DFT results

rigid-ion Morse (force field) gives SrSc2TiO6 [Imm2] a lowest optical phonon at the zone centre (negative if imaginary) of 130.2 cm⁻¹.
r2SCAN meta-GGA predicts that GeSiO4 [P321] (P321 order with 25% unlike pairs) has a density of 2.727 g/cm³ and a mean distance to the nearest neighbour of 1.659 Å.